formula, symmetry, system, method, remark, surface energy γ [J m-2]
BaAg4As2, P42/mnm, "(001) surface, 4.3 Å film", HISS, doubtful: it includes the strain energy of another functional's geometry, 0.51